Computed values

PBE0 run on rhombohedral Ti4PdPt3SnSi3 [R3m, rhombohedral] (remark: doubtful: it includes the strain energy of another functional's geometry) finished: energy of mixing from Ti4PdPt3Sn4 and Ti4PdPt3Si4 in the P-43m structure = 23.14 meV/atom